Calculations on R-3m RbHoSe2(0001) on P63/mmc MoTe2(0001) with r²SCAN+rVV10 yield a work of separation of 0.266 J/m², a shortest distance across of 3.63 Å and an interface dipole of -2.63 eV.
With r²SCAN+rVV10, we obtain for Ba4Ta2O9(0001) grown on CuInSe2(103) a work of separation of 0.903 J/m², a shortest distance across of 2.09 Å and an interface dipole of -3.43 eV.
With r²SCAN+rVV10, we obtain for Pm(0001) grown on Mg(0001) a work of separation of 1.74 J/m², a shortest distance across of 3.24 Å and a contact potential of -0.539 eV.
Calculations on HfO2(011) (Pbca) grown on Nb2O5(100) with r²SCAN+rVV10 yield a work of separation of 1.93 J/m², a shortest distance across of 2.00 Å and an interface dipole of -0.757 eV.
With r²SCAN+rVV10, we obtain for WSe2(0001) grown on Rb2O(111) a work of separation of 0.342 J/m², a shortest distance across of 3.42 Å and an interface dipole of 2.45 eV.
With r²SCAN+rVV10, we obtain for Ag(001) deposited on β-YF3-structured YF3(010) (remark: this method failed a lab check: a work of adhesion's change between two substrates) a work of separation of 0.380 J/m², a work of adhesion (at most twice the metal's surface energy) of 0.381 J/m² and a contact angle of 135 degrees.
Calculations on I4/mmm In(101) on P63/mmc C(0001), fit 2 with r²SCAN+rVV10 yield a work of separation of 0.345 J/m², a shortest distance across of 3.61 Å and a contact potential of -0.333 eV.
Calculations on Fm-3m Ir(100) on R-3m RbLaO2(10-14) with r²SCAN+rVV10 (remark: this method failed a lab check: work of separation) yield a work of separation of 1.37 J/m².
With r²SCAN+rVV10, we obtain for P63/mmc Ru(0001) on I-42d ZnSnAs2(110) (remark: this method failed a lab check: work of separation) a work of separation of 2.73 J/m².
With r²SCAN+rVV10, we obtain for Pt(111) grown on Ti2O3(0001) a work of separation of 3.27 J/m² and a shortest distance across of 2.30 Å.
Calculations on CdSnP2(101) grown on CuBS2(101), fit 2 with r²SCAN+rVV10 yield a work of separation of 1.00 J/m², a shortest distance across of 2.20 Å and an interface dipole of -0.102 eV.
Calculations on P63/mmc Ti(0001) on Fm-3m Ir2P(111) with r²SCAN+rVV10 yield a work of separation of 5.16 J/m², a shortest distance across of 2.32 Å and a contact potential of -0.409 eV.
With r²SCAN+rVV10, we obtain for Ni(001) on Y2O3(110) (bixbyite structure) (remark: this method failed a lab check: a work of adhesion's change between two substrates) a work of separation of 1.66 J/m², a work of adhesion (at most twice the metal's surface energy) of 1.66 J/m² and a contact angle of 115 degrees.
Calculations on Pnma IrGe(101) on Pmmn Cu3Al(021) with r²SCAN+rVV10 yield a work of separation of 2.87 J/m², a shortest distance across of 2.33 Å and a contact potential of 0.348 eV.
Calculations on SiS2(010) grown on tetragonal BaTiO3(100) with r²SCAN+rVV10 yield a work of separation of 0.441 J/m², a shortest distance across of 2.79 Å and an interface dipole of -1.04 eV.
With r²SCAN+rVV10, we obtain for CdTe(110) grown on Si(110), fit 3 a work of separation of 1.22 J/m², a shortest distance across of 2.49 Å and an interface dipole of -0.758 eV.